Simulation summary

| compound | space group | system | theory | remark | result |
|---|---|---|---|---|---|
| monoclinic ZrO2 | P21/c | Sr on Zr's site next to a vacancy of O, charge +1, spin 1/2, on the O site with 3 Zr at a mean 2.09 Å, about C1 symmetry, nucleus: Zr with 7 O at 2.04 to 2.19 Å, 2.17 Å from the atom with the most spin | r²SCAN on HSE06 geometries | this charge is never the stable one | CQ(⁹¹Zr) -24.2 MHz; Voronoi atomic spin population ρ -0.015 electrons |
| HfZrO4 | Pc | Al on Zr's site next to F on O's site, polar orthorhombic phase, Hf and Zr in alternate (001) planes, charge +1, spin 1/2, on the O site with 2 Hf and 1 Zr at a mean 2.11 Å, about C1 symmetry, nucleus: Zr with 7 O at 2.08 to 2.26 Å, 3.6 Å from the atom with the most spin | hybrid DFT (HSE06) | a lower, rearranged state exists | CQ(⁹¹Zr) -16.2 MHz; η_EFG 0.55; Voronoi atomic spin population ρ -0.002 electrons; atomic s spin population ρs (PAW sphere) -0.001 electrons; d-orbital spin population in the atom's PAW sphere -0.001 electrons |